Simulation summary

Q: What does DFT (r2SCAN) give for an O atom (bonded to 1 In and 2 Ga; 3.72 Å from the defect) (the lower in coupling of 2 such) at interstitial H (charge -1; as a hydroxyl; nearest metals In at 2.4 Å, Ga at 2.6 Å, In at 2.8 Å, Ga at 3.1 Å and Ga at 3.3 Å) in indium gallium oxide (amorphous, 1 In per 1 Ga) (remark: such values missed their lab check; a learned potential made the glass; metals trap two of the electrons, and in HSE06 such forms are almost never as stable as charge +1)?
A: The nuclear quadrupole coupling constant C_Q of ¹⁷O is 4.09 MHz and the electric-field-gradient (EFG) asymmetry η is 0.02.

Task: estimate the HSE06 on r2SCAN geometries result for an O atom (bonded to 2 In and 2 Zn; 2.61 Å from the defect) at an O vacancy with one H 2.4 Å away (charge -1; as H on metal; the missing O was bonded to 3 In and 1 Ga; the metals nearest to the vacant site are Ga at 1.4 Å, In at 1.9 Å, In at 2.1 Å, In at 2.5 Å and Ga at 3.4 Å) in amorphous InGaZnO4 (a-InGaZnO4) (remark: such values missed their lab check; a learned potential made the glass; it may ionize in a larger cell; metals trap two of the electrons, and in HSE06 such forms are almost never as stable as charge +1).
Answer: nuclear quadrupole coupling constant C_Q of ¹⁷O 4.19 MHz

Task: estimate the DFT (r2SCAN) result for an O atom (bonded to 3 In; 2.97 Å from the defect) at an O vacancy holding one H (charge -1; as H on metal; the missing O was bonded to 2 In and 1 Ga; nearest metals Ga at 1.5 Å, In at 2.0 Å, In at 2.6 Å, In at 3.2 Å and Ga at 3.2 Å) in indium gallium oxide (amorphous, 2 In per 1 Ga) (remark: such values missed their lab check; a learned potential made the glass; it may ionize in a larger cell; metals trap two of the electrons, and in HSE06 such forms are almost never as stable as charge +1).
Answer: nuclear quadrupole coupling constant C_Q of ¹⁷O 4.64 MHz and electric-field-gradient (EFG) asymmetry η 0.05

Task: estimate the DFT (r2SCAN) result for an O atom (of a hydroxyl; neighbours Ga at 1.87 Å (which has 4 O), Ga at 2.06 Å (5 O); H at 0.972 Å; 0.97 Å from the defect) at interstitial H (charge +1; as a hydroxyl; nearest metals Ga at 2.4 Å, Ga at 2.5 Å, Ga at 2.6 Å, Ga at 2.8 Å and Ga at 3.1 Å) in amorphous In-Ga oxide (In:Ga = 1:5) (remark: such values missed their lab check; a learned potential made the glass; includes a lasting rearrangement of the glass).
Answer: nuclear quadrupole coupling constant C_Q of ¹⁷O 6.99 MHz and electric-field-gradient (EFG) asymmetry η 0.71

Task: estimate the DFT (r2SCAN) result for an O atom (bonded to 1 In, 1 Ga and 2 Zn at 1.88 to 2.13 Å) in amorphous indium gallium zinc oxide with an atomic ratio of In:Ga:Zn = 1:3:2 (defect-free quenched configuration #6) (remark: such values missed their lab check; a learned potential made the glass).
Answer: nuclear quadrupole coupling constant C_Q of ¹⁷O 1.85 MHz and electric-field-gradient (EFG) asymmetry η 0.75

Q: What does LAK on r2SCAN geometries give for an O atom (bonded to 4 In; 3.03 Å from the defect) at interstitial H (charge -1; as a hydroxyl; nearest metals Zn at 2.5 Å, In at 2.5 Å, Zn at 2.5 Å, In at 2.9 Å and Zn at 3.1 Å) in amorphous In-Zn oxide (In:Zn = 2:1) (remark: such values missed their lab check; a learned potential made the glass; it may ionize in a larger cell; metals trap two of the electrons, and in HSE06 such forms are almost never as stable as charge +1)?
A: The nuclear quadrupole coupling constant C_Q of ¹⁷O is 1.19 MHz.

Q: What does HSE06 on r2SCAN geometries give for an O atom (bonded to 3 In and 2 Zn at 2.06 to 2.51 Å) in amorphous indium gallium zinc oxide with an atomic ratio of In:Ga:Zn = 3:2:1 (defect-free quenched configuration #6) (remark: such values missed their lab check; a learned potential made the glass; the sign means little, as η is near 1)?
A: The nuclear quadrupole coupling constant C_Q of ¹⁷O is 1.25 MHz.

Q: What does DFT (r2SCAN) give for an O atom (bonded to 1 In, 1 Ga and 1 Zn at 1.88 to 2.04 Å) in amorphous In-Ga-Zn oxide (In:Ga:Zn = 1:4:1) (defect-free, quenched sample 7) (remark: such values missed their lab check; a learned potential made the glass)?
A: The nuclear quadrupole coupling constant C_Q of ¹⁷O is 4.29 MHz and the electric-field-gradient (EFG) asymmetry η is 0.30.

Q: What does HSE06 on r2SCAN geometries give for an O atom (bonded to 1 In and 3 Zn at 1.96 to 2.28 Å) in indium zinc oxide (amorphous, 1 In per 2 Zn) (defect-free quenched configuration #6) (remark: such values missed their lab check; a learned potential made the glass)?
A: The nuclear quadrupole coupling constant C_Q of ¹⁷O is -1.46 MHz.

Q: What does DFT (r2SCAN) give for an O atom (bonded to 3 Ga; 3.58 Å from the defect) at interstitial H (charge +1; as a hydroxyl; nearest metals Ga at 2.3 Å, Ga at 2.7 Å, In at 2.7 Å, Ga at 2.8 Å and Ga at 2.9 Å) in indium gallium oxide (amorphous, 1 In per 2 Ga) (remark: such values missed their lab check; a learned potential made the glass; includes a lasting rearrangement of the glass)?
A: The nuclear quadrupole coupling constant C_Q of ¹⁷O is -5.03 MHz and the electric-field-gradient (EFG) asymmetry η is 0.89.

Task: estimate the HSE06 on r2SCAN geometries result for an O atom (bonded to 3 In and 1 Zn; 3.49 Å from the defect) at an O vacancy (charge +2; the missing O was bonded to 4 In; nearest metals In at 2.3 Å, In at 2.5 Å, In at 2.5 Å, In at 3.1 Å and In at 3.6 Å) in amorphous In-Ga-Zn oxide (In:Ga:Zn = 10:1:1) (remark: such values missed their lab check; a learned potential made the glass).
Answer: nuclear quadrupole coupling constant C_Q of ¹⁷O -1.84 MHz

Q: What does HSE06 on r2SCAN geometries give for an O atom (bonded to 3 Ga; 3.80 Å from the defect) at an O vacancy with one H 3.9 Å away (charge -1; as H on metal; the missing O was bonded to 2 Ga and 2 Zn; the metals nearest to the vacant site are Ga at 1.4 Å, Ga at 1.7 Å, Ga at 2.1 Å, Ga at 3.0 Å and Ga at 3.6 Å) in amorphous Ga-Zn oxide (Ga:Zn = 5:1) (remark: such values missed their lab check; a learned potential made the glass; metals trap two of the electrons)?
A: The nuclear quadrupole coupling constant C_Q of ¹⁷O is 6.07 MHz.

Q: What does HSE06 on r2SCAN geometries give for an O atom (bonded to 2 Ga and 1 Zn at 1.89 to 1.98 Å) in amorphous indium gallium zinc oxide with an atomic ratio of In:Ga:Zn = 1:2:1 (defect-free quenched configuration #8) (remark: such values missed their lab check; a learned potential made the glass)?
A: The nuclear quadrupole coupling constant C_Q of ¹⁷O is 4.19 MHz.

Task: estimate the DFT (r2SCAN) result for an O atom (bonded to 2 In and 1 Ga at 1.86 to 2.19 Å) in amorphous indium gallium zinc oxide with an atomic ratio of In:Ga:Zn = 3:1:1 (defect-free quenched configuration #6) (remark: such values missed their lab check; a learned potential made the glass).
Answer: nuclear quadrupole coupling constant C_Q of ¹⁷O 5.15 MHz and electric-field-gradient (EFG) asymmetry η 0.61

Task: estimate the HSE06 on r2SCAN geometries result for an O atom (bonded to 4 Zn; 3.17 Å from the defect) at an O vacancy holding one H (charge +1; as H on metal; the missing O was bonded to 1 In and 3 Zn; nearest metals Zn at 1.8 Å, In at 2.1 Å, Zn at 2.5 Å, Zn at 2.6 Å and Zn at 2.9 Å) in amorphous In-Zn oxide (In:Zn = 1:3) (remark: such values missed their lab check; a learned potential made the glass).
Answer: nuclear quadrupole coupling constant C_Q of ¹⁷O -2.04 MHz

Task: estimate the LAK on r2SCAN geometries result for an O atom (neighbours Ga at 1.82 Å (which has 4 O), Ga at 1.94 Å (4 O), Zn at 2.02 Å (5 O); 3.71 Å from the defect) at interstitial H (charge -1; as H on metal; nearest metals Zn at 1.6 Å, Ga at 1.8 Å, Ga at 2.9 Å, Zn at 3.1 Å and Zn at 3.2 Å) in amorphous Ga-Zn oxide (Ga:Zn = 2:1) (remark: such values missed their lab check; a learned potential made the glass; usually not the lowest form at this charge).
Answer: nuclear quadrupole coupling constant C_Q of ¹⁷O 4.87 MHz and electric-field-gradient (EFG) asymmetry η 0.86

Task: estimate the HSE06 on r2SCAN geometries result for an O atom (bonded to 1 In and 3 Zn; to 1 In and 2 Zn without the defect; 2.76 Å from the defect) at an O vacancy holding one H (charge +1; as H on metal; the missing O was bonded to 1 In, 1 Ga and 2 Zn; nearest metals Zn at 1.8 Å, Zn at 1.9 Å, In at 2.2 Å, Ga at 2.3 Å and Zn at 3.4 Å) in amorphous indium gallium zinc oxide with an atomic ratio of In:Ga:Zn = 2:1:3 (remark: such values missed their lab check; a learned potential made the glass).
Answer: nuclear quadrupole coupling constant C_Q of ¹⁷O 4.12 MHz

Task: estimate the DFT (r2SCAN) result for an O atom (bonded to 4 Zn; 3.10 Å from the defect) at an O vacancy holding two H (charge +2; as one H on metal and a hydroxyl; the missing O was bonded to 4 Zn; nearest metals Zn at 1.7 Å, Zn at 2.0 Å, Zn at 2.2 Å, Zn at 2.6 Å and In at 3.1 Å) in amorphous In-Zn oxide (In:Zn = 1:5) (remark: such values missed their lab check; a learned potential made the glass; includes a lasting rearrangement of the glass).
Answer: nuclear quadrupole coupling constant C_Q of ¹⁷O 3.18 MHz and electric-field-gradient (EFG) asymmetry η 0.62

Q: What does DFT (r2SCAN) give for an O atom (neighbours Ga at 1.91 Å (which has 4 O), Ga at 1.93 Å (5 O), Ga at 2.24 Å (5 O), Ga at 2.27 Å (5 O); 1.55 Å from the defect) at an O vacancy (charge +2; the missing O was bonded to 3 Ga; nearest metals Ga at 1.7 Å, Ga at 2.0 Å, Ga at 2.8 Å, Ga at 3.3 Å and Ga at 3.3 Å) in amorphous Ga2O3 (a-Ga2O3) (remark: such values missed their lab check; a learned potential made the glass; includes a lasting rearrangement of the glass)?
A: The nuclear quadrupole coupling constant C_Q of ¹⁷O is 3.68 MHz and the electric-field-gradient (EFG) asymmetry η is 0.50.

Task: estimate the HSE06 on r2SCAN geometries result for an O atom (bonded to 3 In and 1 Zn; 2.95 Å from the defect) at an O vacancy holding two H (charge 0; as two H on metals; the missing O was bonded to 2 In and 1 Zn; nearest metals Zn at 2.0 Å, In at 2.2 Å, In at 2.5 Å, Zn at 2.7 Å and In at 3.5 Å) in indium zinc oxide (amorphous, 5 In per 1 Zn) (remark: such values missed their lab check; a learned potential made the glass; includes a lasting rearrangement of the glass).
Answer: nuclear quadrupole coupling constant C_Q of ¹⁷O -3.34 MHz

Task: estimate the DFT (r2SCAN) result for an O atom (bonded to 2 Ga and 1 Zn; 3.89 Å from the defect) at interstitial H (charge +1; as a hydroxyl; nearest metals Zn at 2.3 Å, Ga at 2.3 Å, Zn at 2.4 Å, Ga at 2.6 Å and Ga at 2.6 Å) in gallium zinc oxide (amorphous, 1 Ga per 1 Zn) (remark: such values missed their lab check; a learned potential made the glass; the sign means little, as η is near 1).
Answer: nuclear quadrupole coupling constant C_Q of ¹⁷O 4.53 MHz and electric-field-gradient (EFG) asymmetry η 1

Task: estimate the DFT (r2SCAN) result for an O atom (bonded to 1 Ga and 3 Zn; 2.77 Å from the defect) at an O vacancy (charge 0; the missing O was bonded to 2 Ga and 1 Zn; nearest metals Ga at 1.5 Å, Ga at 1.5 Å, Zn at 2.1 Å, Zn at 3.0 Å and Zn at 3.4 Å) in gallium zinc oxide (amorphous, 1 Ga per 5 Zn) (remark: such values missed their lab check; a learned potential made the glass).
Answer: nuclear quadrupole coupling constant C_Q of ¹⁷O 4.59 MHz and electric-field-gradient (EFG) asymmetry η 0.39

Q: What does DFT (r2SCAN) give for an O atom (bonded to 3 In; to 4 In without the defect; 3.60 Å from the defect) at an O vacancy with one H 2.8 Å away (charge -1; as H on metal; the missing O was bonded to 4 In; the metals nearest to the vacant site are In at 1.8 Å, In at 2.1 Å, In at 2.1 Å, In at 2.6 Å and In at 3.7 Å) in amorphous In2O3 (a-In2O3) (remark: such values missed their lab check; a learned potential made the glass; it may ionize in a larger cell; metals trap two of the electrons, and in HSE06 such forms are almost never as stable as charge +1)?
A: The nuclear quadrupole coupling constant C_Q of ¹⁷O is 5.18 MHz and the electric-field-gradient (EFG) asymmetry η is 0.56.

Q: What does LAK on r2SCAN geometries give for an O atom (bonded to 2 In and 1 Ga; to 3 In and 1 Ga without the defect; 2.52 Å from the defect) at an O vacancy with one H 3.7 Å away (charge -1; as H on metal; the missing O was bonded to 2 In and 1 Ga; the metals nearest to the vacant site are In at 2.0 Å, In at 2.0 Å, In at 3.4 Å, In at 3.4 Å and In at 3.5 Å) in indium gallium oxide (amorphous, 3 In per 1 Ga) (remark: such values missed their lab check; a learned potential made the glass; metals trap two of the electrons, and in HSE06 such forms are almost never as stable as charge +1)?
A: The nuclear quadrupole coupling constant C_Q of ¹⁷O is 3.24 MHz.